Computed values

According to LDA, NaSc7Hf2N10 (R3m, rhombohedral) has a volume per atom of 11.3 Å^3/atom.

According to r²SCAN, Mn3Fe7Ge6 (P-62m, hexagonal) has a volume per atom of 13.3 Å^3/atom.